First-principles data

monoclinic Sc5In2N7 in C2/m, No. 12, C2/m order with 48% unlike pairs by r2SCAN+rVV10 (remark: doubtful: it includes the strain energy of another functional's geometry) → configurational energy relative to the ordered C2/m structure containing 38% unlike pairs 6.168 meV atom⁻¹